Simulation summary

When rhombohedral Zn6PAs3 in #166 is calculated with PBE, the ΔHf is 0.1 eV atom⁻¹.